Simulation summary

DFT-PBEsol gives ordered Mg$_{0.75}$Cd$_{0.25}$S in No. 215 a highest zone-centre vibration of the computed cell of 340.3 cm⁻¹ and an energy of mixing from MgS and CdS in the F-43m structure of -0.716 meV/atom.
SevenNet-0+D3(BJ) (machine-learned potential) predicts that MoOBr$_{4}$ in No. 1 (remark: doubtful) has a highest zone-centre vibration of the computed cell of 759.2 cm⁻¹.
MACE-MPA-0 (machine-learned potential) predicts that scandium nickel silicide (ScNi$_{2}$Si$_{2}$) in No. 139 has a highest zone-centre vibration of the computed cell of 430.8 cm⁻¹.
DFT (r2SCAN) predicts that cubic boron nitride has a highest zone-centre vibration of the computed cell of 1170 cm⁻¹.